Calculations on Ba<sub>2</sub>YZrO<sub>6</sub> (space group No. 12) with HSE06 yield a lowest Γ-point phonon frequency excluding acoustic modes (imaginary reported as negative) of 30.68 cm-1.